Simulation summary

Within optB88-vdW, rubidium hexafluorosilicate (Fm-3m) (remark: doubtful: it includes the strain energy of another functional's geometry) is found to have a formation energy of -3.33 eV/atom. As measured, it has a formation enthalpy of -2838 kJ/mol (single crystal, 298 K).

Substitutional Ni on the Li site (site 3 of 3) in Li4H8O4Br3Cl (Pm) (12.5% Ni doping) was studied in PBE+U, where its total spin magnetic moment of the cell equals 1 μB and its maximum spin magnetic moment on a single atom equals 0.944 μB.